DFT results

SCAN gives Co$_2$NiSi$_6$ [Immm] a DOS near E$_F$ (about ±0.2 eV) of 0.202 states/eV per atom.

revPBE gives IrCo$_2$ [I4/mcm] a DOS near E$_F$ (about ±0.4 eV) of 1.330 states/eV per atom, a degree of spin polarisation around E$_F$ of -37.69 % and a largest on-site spin moment of 1.748 μB.